DFT results

compound; system; functional; effective coordination number of Ga; mean bond length around Ga [Å]; effective coordination number of Dy; mean bond length around Dy [Å]; effective coordination number of N; mean bond length around N [Å]
rock-salt GaN doped with 4.17 at.% Dy (cation basis); stress-free, one quasi-random Ga46Dy2N48 cell; r²SCAN+rVV10; 5.9; 2.113; 6.0; 2.282; 5.9; 2.117